Calculated properties

formula; space group; case; functional; result
ScHf₂Zr₄; R3̄m, no. 166; (101̄1) surface, film 8.2 angstroms in thickness; DFT (r2SCAN); theoretical bandgap energy 0.00 eV
InN; -; Nb-for-In substitution (Nb_In), site fraction 1/18; DFT (r2SCAN); "unit-cell edge length a 3.550 Å; unit cell dimension c 5.751 Å; mean distance between the dopant and its 4 nearest neighbours 1.971 Å; ΔV/V (per-atom volumes) 0.621 %"
MgHfO₃; R3̄, no. 148; (101̄1) surface, film 13.1 angstroms in thickness; hybrid DFT (HSE06); theoretical lowest direct bandgap 5.461 eV
RuAl₅; I4/mcm, no. 140; -; DFT (PBEsol); mean density of states in a window of roughly ±0.4 eV centred on EF 0.459 states/eV per atom